Li<sub>3</sub>LaBi<sub>2</sub> [P-3m1] was studied in HSE06, where its calculated least direct gap equals 1.08 eV.